Calculated properties

* Hf2(CN2)N2 [P21/c], no spin: r2SCAN meta-GGA theoretical energy band gap 2.8 eV
* orthorhombic NbRhO4 [#65]: r2SCAN meta-GGA ρ_calc 6.45 g cm⁻³, E_coh 5.90 eV per atom, DOS at E_F 0.132 per eV per atom
* Y4ScNi2Bi [I4/mcm]: r2SCAN meta-GGA largest atom-resolved magnetic moment 0.32 μ_B, saturation magnetic polarisation J_s 0.00 T, absolute spin polarisation at the Fermi level 0.0 %, ferromagnetic stabilization energy relative to the lowest competing magnetic order -19 meV per magnetic atom
* monoclinic RuNiSe4 [#14]: r2SCAN meta-GGA max. AM spin splitting 0.43 eV, mean altermagnetic spin-splitting energy ⟨ΔE⟩ 0.081 eV, energy of the lowest non-altermagnetic order relative to the lowest altermagnetic order 22.0 meV per magnetic atom
* tetragonal PbAg2SiS4 [#121]: r2SCAN+rVV10 formation enthalpy -0.5 eV per atom
* monoclinic AgH2F4 [#14]: r2SCAN meta-GGA volume 11 Å³/atom
* Ni2InGa2 [P-3m1]: r2SCAN meta-GGA bulk modulus B 126 GPa
* tetragonal IrSr2LiO6 [#87]: r2SCAN meta-GGA theoretical energy band gap 0.0 eV
* tetragonal GaZn2AuPo4 [#82]: r2SCAN+rVV10 volume 32 Å³/atom
* tetragonal NbZrTe [#129]: r2SCAN+rVV10 formation enthalpy -0.6 eV per atom
* cubic RhRuScSb [#216], without spin polarization: r2SCAN meta-GGA formation enthalpy -0.7 eV per atom
* monoclinic CdNa2Se2 [#12]: HSE06 hybrid DFT theoretical direct gap E_g^dir 2.11 eV, ρ_calc 3.94 g cm⁻³
* zincblende CdS [#216]: r2SCAN meta-GGA high-frequency dielectric constant ε_∞ (r2SCAN) 5.48; vs lab value: electronic permittivity = 5.27 (zincblende)
* hexagonal Pt3Ni2Sr [#191]: r2SCAN meta-GGA volume 17 Å³/atom
* orthorhombic Pt3Rb2Se4 [#69]: r2SCAN meta-GGA volume 28 Å³/atom
* cubic CoMnP [#216]: r2SCAN meta-GGA ρ_calc 6.27 g cm⁻³, energy relative to competing phases 255 meV atom⁻¹, E_coh 4.17 eV per atom, DOS at E_F 0.51 per eV per atom